Computed values

- Pd2MgF8 (C2/m): r2SCAN meta-GGA nearest neighbours (Pd–F) 1.92 Å, nearest neighbours (Mg–F) 1.95 Å